DFT results

At the r²SCAN level, C1b MnCoSb shows a V/N of 17 Å³ per atom.
According to r2SCAN+rVV10, Bi2CdS4 (space group C2/m) (no spin) has a ρ_calc of 6.41 g cm⁻³ and a cohesion energy of 3.23 eV per atom.